First-principles data

## Cu3PtO4 [P2/c]
r2SCAN meta-GGA results
calculated density: 8.26 g/cm³
E_hull (compound itself excluded from the hull): -2 meV/atom
cohesion energy: 4.31 eV per atom

## Li1 N1 Ni1 [Pmc2₁]
r2SCAN meta-GGA results
calculated density: 3.46 g/cm³
E_hull (compound itself excluded from the hull): 188 meV/atom
cohesion energy: 3.79 eV per atom

## As1 Cr1 Te3 [P2₁/m]
r2SCAN+rVV10 results
calculated density: 6.17 g/cm³
E_hull (compound itself excluded from the hull): -6 meV/atom
cohesion energy: 3.10 eV per atom

## As1 La1 O3 [Pnma]
r2SCAN+rVV10 results
calculated density: 6.21 g/cm³
E_hull (compound itself excluded from the hull): -59 meV/atom
cohesion energy: 5.89 eV per atom

## Co2Be [I4/mcm]
DFT (PBE) results
calculated density: 7.37 g/cm³
E_hull (compound itself excluded from the hull): 68 meV/atom
cohesion energy: 4.72 eV per atom
total density of states (TDOS) at E_F: 1.02 per eV per atom

## Hf4 La1 Zn8 [P4/mmm]
r2SCAN meta-GGA results
calculated density: 9.58 g/cm³
E_hull (compound itself excluded from the hull): 44 meV/atom
cohesion energy: 3.42 eV per atom
total density of states (TDOS) at E_F: 0.60 per eV per atom

## Ag2 Ba3 C6 S4 [R32]
r2SCAN+rVV10 results
calculated density: 4.64 g/cm³
cohesion energy: 5.72 eV per atom

## Fe4 O11 Sr4 [Cmmm]
r2SCAN meta-GGA results
calculated density: 5.50 g/cm³
E_hull (compound itself excluded from the hull): 26 meV/atom
cohesion energy: 5.33 eV per atom
total density of states (TDOS) at E_F: 0.10 per eV per atom

## Nb4 O6 Sr1 [P4/mmm]
r2SCAN meta-GGA results
calculated density: 6.52 g/cm³
E_hull (compound itself excluded from the hull): 12 meV/atom
cohesion energy: 6.69 eV per atom
total density of states (TDOS) at E_F: 0.22 per eV per atom

## Ca1 Mo1 N3 Na1 [Cc]
DFT (PBE) results
calculated density: 3.40 g/cm³
E_hull (compound itself excluded from the hull): -20 meV/atom
cohesion energy: 4.89 eV per atom

## Ce1 Co2 P2 [P4/nmm]
r2SCAN meta-GGA results
calculated density: 7.48 g/cm³
cohesion energy: 5.07 eV per atom
total density of states (TDOS) at E_F: 0.388 per eV per atom

## Li2NiGe [I4/mmm]
r2SCAN meta-GGA results
calculated density: 4.77 g/cm³
cohesion energy: 3.13 eV per atom
total density of states (TDOS) at E_F: 0.41 per eV per atom

## B2 lanthanum arsenide
r2SCAN+rVV10 results
calculated density: 6.87 g/cm³
E_hull (compound itself excluded from the hull): 382 meV/atom
cohesion energy: 5.10 eV per atom
total density of states (TDOS) at E_F: 0.26 per eV per atom
observed: LaAs (Fm-3m): cohesive energy = 1039 kJ/mol (heats of formation)

## Cu1 Ge1 O6 Te1 [C2]
r2SCAN meta-GGA results
calculated density: 6.15 g/cm³
E_hull (compound itself excluded from the hull): 41 meV/atom
cohesion energy: 4.19 eV per atom

## F12 Mn1 Sb2 [P-1]
r2SCAN+rVV10 results
calculated density: 4.39 g/cm³
E_hull (compound itself excluded from the hull): -31 meV/atom
cohesion energy: 3.92 eV per atom

## Hg1 I3 Rb1 [P-1]
r2SCAN meta-GGA results
calculated density: 3.70 g/cm³
E_hull (compound itself excluded from the hull): 54 meV/atom
cohesion energy: 1.87 eV per atom

## Al2 Cl8 Cr1 Hg1 [P-4]
r2SCAN+U results
calculated density: 2.78 g/cm³
E_hull (compound itself excluded from the hull): 69 meV/atom

## K1 Nb1 O6 W1 [Cc]
r2SCAN+rVV10 results
calculated density: 4.88 g/cm³
cohesion energy: 6.30 eV per atom

## N1 Ni3 Sr6 [P-3m1]
r2SCAN meta-GGA results
calculated density: 3.68 g/cm³
E_hull (compound itself excluded from the hull): 4 meV/atom
cohesion energy: 3.15 eV per atom
total density of states (TDOS) at E_F: 0.59 per eV per atom

## Cr1 S1 Sb1 [P2₁3]
r2SCAN meta-GGA results
calculated density: 5.67 g/cm³
cohesion energy: 3.47 eV per atom

## FePd5Si [P4/mmm]
r2SCAN meta-GGA results
calculated density: 9.90 g/cm³
E_hull (compound itself excluded from the hull): 10 meV/atom
cohesion energy: 4.67 eV per atom
total density of states (TDOS) at E_F: 0.31 per eV per atom

## Cu1 Eu1 Sb1 [P6₃/mmc]
r2SCAN+rVV10 results
calculated density: 7.74 g/cm³
E_hull (compound itself excluded from the hull): -46 meV/atom
cohesion energy: 3.95 eV per atom
total density of states (TDOS) at E_F: 0.29 per eV per atom

## Co1 Mn1 Si2 Sm1 [I-4m2]
r2SCAN meta-GGA results
calculated density: 6.65 g/cm³
E_hull (compound itself excluded from the hull): 20 meV/atom
total density of states (TDOS) at E_F: 0.17 per eV per atom

## Bi2 K1 Na5 [P4/mmm]
r2SCAN+rVV10 results
calculated density: 4.17 g/cm³
E_hull (compound itself excluded from the hull): 8 meV/atom
cohesion energy: 1.96 eV per atom

## Lu1 O4 Pa1 [C2/m]
r2SCAN meta-GGA results
calculated density: 10.30 g/cm³
E_hull (compound itself excluded from the hull): 6 meV/atom
cohesion energy: 7.61 eV per atom

## GdOsB2 [Pnma]
DFT (PBE) results
calculated density: 12.07 g/cm³
cohesion energy: 6.67 eV per atom
total density of states (TDOS) at E_F: 0.50 per eV per atom

## Pd3V2O8 [R-3m]
r2SCAN+U results
calculated density: 5.25 g/cm³
E_hull (compound itself excluded from the hull): 123 meV/atom

## Co1 Ga3 [P4₂/mnm]
DFT (PBE) results
calculated density: 7.01 g/cm³
cohesion energy: 3.48 eV per atom
total density of states (TDOS) at E_F: 0.22 per eV per atom

## D019 lanthanum trialuminide
r2SCAN meta-GGA results
calculated density: 4.07 g/cm³
E_hull (compound itself excluded from the hull): -29 meV/atom
cohesion energy: 4.16 eV per atom
total density of states (TDOS) at E_F: 0.34 per eV per atom
observed: density = 4.12 g/cm³ (X-ray density)

## Fe2 La5 O12 [C2]
r2SCAN+U results
calculated density: 5.86 g/cm³
E_hull (compound itself excluded from the hull): 80 meV/atom

## Ag2 Cs2 Te4 Zr1 [P4₂/mcm]
r2SCAN meta-GGA results
calculated density: 5.31 g/cm³
E_hull (compound itself excluded from the hull): -48 meV/atom
cohesion energy: 3.39 eV per atom

## As2 Ni9 Zn1 [I4/mmm]
r2SCAN meta-GGA results
calculated density: 9.23 g/cm³
E_hull (compound itself excluded from the hull): 63 meV/atom
cohesion energy: 4.20 eV per atom
total density of states (TDOS) at E_F: 0.60 per eV per atom